Computed values

PdCu2Al (P4/mmm) was studied in DFT-PBEsol (remark: without LO-TO splitting), where its highest zone-center phonon equals 284 cm-1.
Fe2CrCSn (P4/mmm) (-3% uniaxial strain along [001]) was studied in DFT-r2SCAN (remark: without LO-TO splitting), where its highest zone-center phonon equals 655 cm-1.